Calculated properties

Crystal, System, Method, Remark, Principal ¹¹B hyperfine coupling constant of smallest magnitude [MHz], Boron-11 HFC principal value (second largest in magnitude) [MHz], ¹¹B principal hyperfine component Azz (largest in magnitude) [MHz], Core contribution to A_iso(¹¹B) [MHz]
hexagonal BN, "H–C complex (H_i–C_B), at the measured lattice, charge +1, spin 1/2, about C3v symmetry, nucleus: B with 3 N at 1.44 to 1.47 Å, 2.37 Å from the atom with the most spin, mean of 3 alike", HSE, this charge is never the stable one; in a test radical the isotropic part was over 25% off the all-electron value, -1.29, -2.98, -4.11, -0.09